Simulation summary

PBEsol predicts that Cd substituting for In (CdIn) (next to 1 Ag, 6 In and 4 Ni) in In9AgNi5 (P31m) (11.1% Cd doping) has an average DOS within approximately ±0.4 eV of the Fermi level of 0.340 states/eV per atom.